Ni3Al2Ge [P-3m1]
functional: r²SCAN
formation energy per atom: -0.5 eV per atom

CsBa2Mo2ReO12 [C2/c]
functional: HSE
computed band gap: 4.7 eV

MoC (molybdenum monocarbide) [Immm], (001) face
functional: GGA-PBEsol
work function: 5.3 eV
observed: MoC (phase not stated): work function = 3.8 eV

Na2BaCu4O8 [Immm]
functional: r²SCAN
formation energy per atom: -1.3 eV per atom

ε-Cu3Sn (010) [Cmcm]
functional: r²SCAN
work function: 4.5 eV

CsLa2PS2 [P-3m1]
functional: HSE
computed smallest valence-to-conduction band separation at the same k-point: 2.06 eV
computed band gap with SOC: 1.68 eV

LuBi3O6 [P-1]
functional: r2SCAN+U
mass density: 8.63 g/cm3
signed distance to the hull of all other phases (positive above): 75 meV per atom

MnCoPtSn [Pmmn]
functional: r²SCAN
mass density: 11.78 g/cm3
atomisation energy per atom: 4.57 eV per atom
N(E_F): 0.24 per eV per atom

La2NiSi [Pmmn]
functional: r2SCAN, for its lowest face
specific surface energy: 0.69 J m⁻²
work function Φ: 2.15 eV

LiBaAl3N4 [P42/m]
functional: HSEsol
computed smallest valence-to-conduction band separation at the same k-point: 3.56 eV
mass density: 4.41 g/cm3
signed distance to the hull of all other phases (positive above): 25 meV per atom

TiWB2 [Amm2], H interstitial defect (H(i))
functional: r²SCAN
binding energy of a single interstitial H atom: -0.82 eV
change in cell volume induced by one extra hydrogen atom: 2.2 Å^3
change in total magnetic moment of the cell on adding one H atom: 0.00 μ_B

ScTi3Ni12 [Im-3m]
functional: r²SCAN
r.m.s. velocity on the Fermi surface: 3.30 10⁵ m/s
plasma frequency ω_p along a: 2.89 eV
intraband plasma frequency for b-axis polarisation: 2.89 eV
plasma frequency along the c axis: 2.89 eV

NaLi10Ca4NbSi4S20 [I-42m]
functional: r2SCAN+rVV10
mass density: 2.33 g/cm3
signed distance to the hull of all other phases (positive above): 18 meV per atom
atomisation energy per atom: 4.32 eV per atom

NiCu2Sn3 [P6_3/mmc]
functional: DFT-LDA
mass density: 8.77 g/cm3
signed distance to the hull of all other phases (positive above): 2 meV per atom
N(E_F): 0.33 per eV per atom

Li2GeI2Br2 [R-3m]
functional: HSE06+D3
computed band gap: 2.8 eV

Ti3Cu2Ga [Fd-3m], N interstitial defect (N(i))
functional: r²SCAN
remark: in a cell of 24 atoms
binding energy of a single interstitial N atom: 4.80 eV
change in cell volume induced by one extra nitrogen atom: -0.3 Å^3

Au2SiS3 [P-1], (-121) surface
functional: r2SCAN+rVV10
surface formation energy: 0.5 J m⁻²

Be3AsN [Pm-3m]
functional: r²SCAN
formation energy per atom: -0.2 eV per atom

Pb4ZnBeSi4O14 [P-4]
functional: r²SCAN
high-frequency dielectric constant ε_∞: 3.81
frequency of the lowest Γ-point optical mode: 33 1/cm
ω_max(Γ) with LO–TO splitting: 1052 1/cm

Cs8Pb7SnO12 [P1]
functional: HSE
computed smallest valence-to-conduction band separation at the same k-point: 2.96 eV
computed band gap with SOC: 2.91 eV
mass density: 4.84 g/cm3
signed distance to the hull of all other phases (positive above): 43 meV per atom

Cm3O [P-3m1]
functional: r²SCAN
cell volume per atom: 27 Å³ per atom

PaPdGa4Ge [P4/mmm], (001) surface, sites: 2
functional: RPA, on RPBE's structures
CO adsorption energy (RPA): -0.70 eV

Be2Te3O8 [C2/c]
functional: r²SCAN
high-frequency dielectric constant ε_∞: 3.56
frequency of the lowest Γ-point optical mode: 31 1/cm
ω_max(Γ) with LO–TO splitting: 931 1/cm

Ti16B31C [P-6m2]
functional: r²SCAN
formation energy per atom: -1.1 eV per atom